Simulation summary

## densified SiO2 glass, one Xe atom, bottleneck geometry for a single cell: centre to nearest atom of the empty glass 1.83 Å, ring composition 9 Si and 9 O, shortest guest–glass separation Xe···O 2.68 Å
r2SCAN+rVV10 results
remark: not checked against measurements; the glass is a bond-switching model
Ea for permeation (highest transition state on the easiest route through the glass vs. the free gas): 5.51 eV
ETS − E_min for diffusion (TS: highest point of the easiest path through the glass, min: lowest-energy site): 4.36 eV
permeation-barrier zero-point correction ΔE_ZPE: 0.02 eV